Simulation summary

With rev-vdW-DF2, we obtain for the reaction HfCpCl2* → HfCpCl* + Cl* on Si-terminated HfSi(210) (axes b < c < a) a d(Hf–Cl) at the transition state for the bond being cleaved of 3.57 Å, a magnitude of the imaginary frequency at the transition state in the rigid-slab approximation of 37 cm⁻¹, a net atomic Bader charges summed over the adsorbate in the transition state of -0.42 e and a ZPE correction to E_a,fwd of -0.04 eV.